First-principles data

formula, symmetry, case, functional, remark, result
TiTe3, P4/mmm, -, DFT (PBEsol), -, density of states within about 0.2 eV of the Fermi level 0.950 states/eV per atom; spin polarisation near the Fermi level 62.48 %; largest spin moment on one atom 1.497 μB
HgGe2SnS4, Cmmm, -, r2SCAN meta-GGA, -, density of states within about 0.2 eV of the Fermi level 0.139 states/eV per atom
NiSi2P3, Imm2, +1.5% uniaxial deformation along [001], rMS-RPBEl, -, density of states within about 0.2 eV of the Fermi level 0.203 states/eV per atom
Ba2MoAgO6, C2/m, -, DFT-LDA, -, density of states within about 0.2 eV of the Fermi level 0.337 states/eV per atom
WPt5, P4/mmm, -, r2SCAN meta-GGA, "doubtful: the average over energy may be far from the value at the Fermi level itself, and can even change the other way", density of states within about 0.2 eV of the Fermi level 1.149 states/eV per atom
Ca2Rh, Fm-3m, -, AM05, -, density of states within about 0.2 eV of the Fermi level 0.792 states/eV per atom; mean Fermi velocity 3.894 10⁵ m/s
Mn2IrAl2B2, Cmmm, at the lattice parameters of Mn2CoAl2B2, r2SCAN meta-GGA, -, density of states within about 0.2 eV of the Fermi level 0.331 states/eV per atom; spin polarisation near the Fermi level 58.20 %; largest spin moment on one atom 0.608 μB
V2MoNi, P4/mmm, -, v2-sregTM, -, density of states within about 0.2 eV of the Fermi level 1.278 states/eV per atom; mean Fermi velocity 2.352 10⁵ m/s
CaIrGaSn, Cmc2_1, -, HSE12s+SOC, -, density of states within about 0.2 eV of the Fermi level 0.385 states/eV per atom
UPTe, P4/nmm, -, DFT (PBEsol), -, density of states within about 0.2 eV of the Fermi level 2.457 states/eV per atom; spin polarisation near the Fermi level 78.95 %; shear modulus (Hill average) 15.70 GPa; Young's modulus (Hill average) 44.41 GPa; elastic constant C11 118.9 GPa; elastic constant C12 71.86 GPa
TaV2C2, R-3m, -, DFT (PBEsol), -, density of states within about 0.2 eV of the Fermi level 0.521 states/eV per atom
V2Si, I4/mcm, -, DFT-LDA, -, density of states within about 0.2 eV of the Fermi level 1.131 states/eV per atom
TaCoPd6, P-6m2, -, HSEsol, "doubtful: the run may have ended in a false, metastable or unconverged electronic or spin state", density of states within about 0.2 eV of the Fermi level 0.427 states/eV per atom; spin polarisation near the Fermi level -45.35 %
Hf3Cr2C2N3, R3m, at the lattice parameters of Ti3Cr2C2N3, r2SCAN meta-GGA, -, density of states within about 0.2 eV of the Fermi level 0.277 states/eV per atom; spin polarisation near the Fermi level 16.98 %; largest spin moment on one atom 2.274 μB
Mo3Ag, Pm-3n, at the lattice parameters of Mo3Ir, DFT (PBEsol), -, density of states within about 0.2 eV of the Fermi level 0.750 states/eV per atom
Co5Fe3, Cmmm, -, DFT (PBEsol), doubtful, density of states within about 0.2 eV of the Fermi level 1.001 states/eV per atom; largest spin moment on one atom 2.651 μB